DFT results

[r2SCAN+D3(BJ)] BaSnO3 [R-3], (11-20) surface, 5.7 Å film: ionisation energy = 5.64 eV [experiment: BaSnO3 (Pm-3m): ionisation energy = 7.01 eV]
[WC] Sc2PdPt3Zn3 [Cm]: density of states within about 0.4 eV of the Fermi energy = 0.339 states/eV per atom
[HSE06 hybrid DFT] (112̄0) CaZnSbH surface [R3m], film 8.6 angstroms in thickness: vertical distance between the film's topmost and bottommost nuclei = 7.084 Å, min. internuclear distance = 1.665 Å
[HISS] C40 TiSi2 [P6222], (11-20) surface, 6.2 Å film: calculated band gap = 0.00 eV [experiment: bulk TiSi2 (face-centred orthorhombic, Fddd): band gap = 0 eV (a metal, no gap)]
[HSE06 hybrid DFT] Nb-Fe-In compound NbFe₂In [Fm3̄m], (110) surface plane, film 6.4 angstroms in thickness (remark: doubtful: this k-mesh is coarse for a metal): electron work function = 4.67 eV
[r2SCAN meta-GGA] barium silver antimonide (BaAgSb) [I4₁md], (100) surface plane, film 9.4 angstroms in thickness: electron work function = 2.90 eV
[DFT (PBEsol)] chalcopyrite CuAlSe₂, copper-site tin, 1 of 10 replaced (remark: doubtful): ΔE_sub = 2.28 eV
[r2SCAN+rVV10] kusachiite (Bi₂CuO₄), bismuth-site zinc, 1 of 8 replaced (remark: not the ground state): total spin moment per cell = 3 Bohr magnetons, maximum atom-resolved spin moment = 0.621 Bohr magnetons
[r2SCAN+D3(BJ)] HfPtSe₂Te₂ [Cm], 2D slab, layer count 3: average nearest-neighbor distance = 2.606 Å, vertical height h between the lowest and highest atoms = 16.12 Å, average layer spacing d_avg = 6.359 Å
[vdW-DF3-opt1] zirconium titanium niobium nitride (Zr₂TiNb₃N₆) [P3m1], neutral antisite titanium on the niobium sublattice (site 2 of 3), 48-atom cell, chemical potentials of the pure elements (remark: doubtful: it includes the strain energy of another functional's geometry): formation energy E_f = -0.80 eV
[r2SCAN+D3(BJ)-ATM] V2MoSi [P42/mmc] (remark: doubtful: the average over energy may be far from the value at the Fermi level itself, and can even change the other way): density of states within about 0.4 eV of the Fermi energy = 0.743 states/eV per atom
[r2SCAN meta-GGA] ordered GeZr₀.₅Ti₀.₅O₃ [R3m], germanium-site aluminum (site 2 of 2), 1 of 6 replaced: ΔE_sub = -1.09 eV
[r2SCAN meta-GGA] W-Mo compound W₅Mo₇ [C2/m], tungsten-site manganese (next to 6 Mo and 2 W), 1 of 15 replaced: ΔE_sub = 0.47 eV
[MACE-MPA-0 (machine-learned potential)] Pd-Ag-Zn compound Pd₅AgZn₄ [P4/mmm], (101) surface plane, film 11.4 angstroms in thickness: surface energy = 1.39 J m⁻²
[r2SCAN+SOC] Lu-Tl compound Lu₅Tl₃ [P6₃/mcm]: density of states within about 0.4 eV of the Fermi energy = 0.792 states/eV per atom
[Stillinger-Weber (force field)] ordered Cd₀.₇₅Zn₀.₂₅S₀.₇₅Te₀.₂₅ [P3m1]: atomic volume = 25.4 Å^3/atom